Calculated properties

Formula	Symmetry	Theory	Magnetic moment [μB per atom]
SnCdTe2	I-42d	r²SCAN+rVV10	0.00
PaMnCSb	P4/nmm	r2SCAN	0.00
Tl3PbZrTe4I	P41	r²SCAN+rVV10	0.00
Mg2HgTe3	P61	r2SCAN	0.00